DFT results

At the r2SCAN+rVV10 level, TlAsBr3 in C2/m shows a b-axis electron effective mass of 0.63 m_0, a me* at 7° from the ab-plane normal of 0.99 m_0 and a conduction-band effective mass at 7° from the a axis of 1.6 m_0.
According to r2SCAN meta-GGA, Sr3Ag2Fe2O5S2 in I4/mmm has an in-plane (ab) electron effective mass of 16 m_0.
At the r2SCAN meta-GGA level, KTbMo2O8 in Pbcn shows an electron effective mass me* along the c direction of 2.4 m_0, an electron m* (∥ a) of 3.0 m_0 and a b-axis electron effective mass of 14 m_0.
According to r2SCAN meta-GGA, Ba2ScO3F in I4mm has an in-plane (ab) electron effective mass of 0.53 m_0 and an electron effective mass me* along the c direction of 0.70 m_0.